DFT results

Crystal; Space group; Functional; Shear modulus (Hill average) [GPa]; Young's modulus (Hill average) [GPa]; Poisson's ratio (Hill average); Longitudinal speed of sound in a polycrystal [km/s]; Transverse speed of sound in a polycrystal [km/s]; Elastic Debye temperature [K]
CaBiN; Pmmn; rev-vdW-DF2; 17.54; 47.12; 0.343; 3.333; 1.629; 194.3